First-principles data

At the HSE06 level, WMnPd14 [P4/mmm] shows a N(E) within ~0.4 eV of EF of 0.621 states/eV per atom, a spin polarisation in the vicinity of the Fermi level of -14.29 % and a largest local spin magnetic moment μ_spin of 4.451 μ_B.